With DFT (r2SCAN), we obtain for C$_{18}$Ga$_{17}$Nb$_{36}$Si [P-6m2] a mass per unit volume of 7.64 g/cc, a signed distance to the hull of all other phases (positive above) of 7 meV/atom, a cohesive energy of 6.46 eV per atom and a density of states at the Fermi energy of 0.39 per eV per atom.
Calculations on F$_{13}$Hf$_{2}$Na$_{5}$ [C2/m] with G0W0 with the Bethe-Salpeter equation (from r2SCAN) yield a calculated G0W0+BSE optical gap of 9.16 eV, a G0W0-BSE energy of the first direct exciton of 9.18 eV and a calculated exciton binding energy included in the optical gap of 2.34 eV.
Calculations on the (100) Ag$_{2}$BeO$_{4}$Si surface [I-4] with DFT (r2SCAN) yield a γ$_{surf}$ of 0.9 J/m^2.
With r2SCAN+rVV10, we obtain for Er$_{8}$Eu$_{7}$TaTe$_{16}$ [R-3m] a mass per unit volume of 8.06 g/cc, a signed distance to the hull of all other phases (positive above) of 141 meV/atom and a density of states at the Fermi energy of 0.43 per eV per atom.
With DFT (r2SCAN), we obtain for the (10-11) Fe$_{4}$Nd$_{2}$Rh$_{13}$ surface [R3m] a γ$_{surf}$ of 1.8 J/m^2.
Calculations on the (10-18) Ga$_{2}$Sc$_{3}$Zn surface [P-3m1] with DFT (r2SCAN) yield a work function Φ of 3.6 eV.
Calculations on the (001) surface of SrCaTbBiO6 [P-1] with r2SCAN+rVV10 (remark: from the mean of two faces 0.9 eV apart; about 1.0 eV more on a face of like energy; 4f levels left out) yield a semilocal EA of 2.80 eV and a semilocal ionization energy of 5.49 eV.
Calculations on In$_{2}$Sc [Cmmm] with DFT (r2SCAN) yield a shear modulus μ of 41 GPa and an elastic modulus (E) of 102 GPa.
With hybrid DFT (HSE06), we obtain for Ga$_{3}$In$_{2}$O$_{12}$Y$_{3}$ [Ia-3d] a V/N of 12 Å³/atom.
With r2SCAN+rVV10, we obtain for the (010) GeH$_{64}$Sn$_{15}$ surface [P1] a γ$_{surf}$ of 0.1 J/m^2.
Calculations on MgCd3S4 [P-43m] with DD-RSH-CAM with spin-orbit coupling yield a calculated E$_{gap}$ of 3.4 eV.
With DFT (r2SCAN), we obtain for the (103) H$_{2}$Sr$_{2}$Te surface [I4/mmm] a γ$_{surf}$ of 0.5 J/m^2.
With DFT (r2SCAN), we obtain for AsMg$_{3}$Rh$_{4}$ [I4/mmm] a shear modulus μ of 80 GPa and an elastic modulus (E) of 203 GPa.
With DFT (r2SCAN), we obtain for dibarium trisilicate [P2$_{1}$] a total magnetic moment per atom of 0.0 μB/atom.
Calculations on AlMgO$_{4}$Sc [C2/m] with hybrid DFT (HSE06) yield a calculated E$_{g}$^dir of 6.06 eV, a mass per unit volume of 3.55 g/cc and a signed distance to the hull of all other phases (positive above) of 33 meV/atom.
Calculations on langasite-type BNGS (start: r²SCAN) with G₀W₀@r2SCAN yield a minimum direct band gap E$_{g}$ (G0W0 on r2SCAN) of 6.03 eV and an offset of the smallest direct gap above the band gap in G0W0 starting from r2SCAN of 0.09 eV.